Computed values

According to vdW-DF2, a (112̄0)-oriented rhombohedral AlPd₄YMg₂ surface [#166] (11.3 Å film) has a theoretical bandgap energy of 0.00 eV. At the PBEsol level, the (110) surface of MgSn2 [C2/m] (6.1 Å film) shows a theoretical bandgap energy of 0.00 eV. According to HSE03, trigonal Pd₄SeS₇ [#156] has a theoretical bandgap energy of 0.00 eV. At the sX-LDA level, monoclinic PbSnZn₄Ge₂As₈ [#5] shows a theoretical bandgap energy of 0.38 eV. According to BEEF-vdW, monoclinic Y₆SiTe₃Se₂ [#12] has a theoretical bandgap energy of 0.00 eV. According to mBEEF, a sheet of HgTeCl [P-1] (2 layers) has a theoretical bandgap energy of 1.14 eV. According to HSE06, a (101)-oriented tetragonal AlAu₈ surface [#139] (7.2 Å film) has a theoretical bandgap energy of 0.00 eV. According to HSE06, orthorhombic Zn₂Mg₅Ca [#71] has a theoretical bandgap energy of 0.00 eV. According to HSE06, the (010) surface of Ba6PN2 [C2/m] (4.1 Å film) has a theoretical bandgap energy of 0.00 eV. At the HISS level, tetragonal ZnLi₂SiS₄ [#82] shows a theoretical bandgap energy of 4.90 eV. Experiment gives ZnLi2SiS4 (orthorhombic) a band gap of 3.9 eV. According to OFR2, trigonal Zn₆Te₅S [#157] has a theoretical bandgap energy of 1.21 eV. At the rSCAN level, tetragonal Na₂KRbSe₂ [#99] shows a theoretical bandgap energy of 2.51 eV. According to vdW-DF3-opt2, a (110)-oriented cubic CuPd₂Mg surface [#225] (10.7 Å film) has a theoretical bandgap energy of 0.00 eV. At the PBEsol level, monoclinic InIrO₄ [#13] shows a theoretical bandgap energy of 0.00 eV. According to HISS, the (11-20) surface of RbLi2YCl6 [R-3] (13.0 Å film) has a theoretical bandgap energy of 6.75 eV. At the HSE06 level, a (110)-oriented monoclinic AuO surface [#14] (10.9 Å film) shows a theoretical bandgap energy of 0.52 eV.